Simulation summary

At the RPBE//rev-vdW-DF2 level, the reaction Si2H6* → SiH3SiH2* + H* on Mo(110) precovered with 7.1 F per nm² (1.12 nm² cell) (remark: the layer rearranges into a higher form than its reference, and a lower one may exist) shows a transition-state energy relative to the gas-phase reactant of -1.99 eV.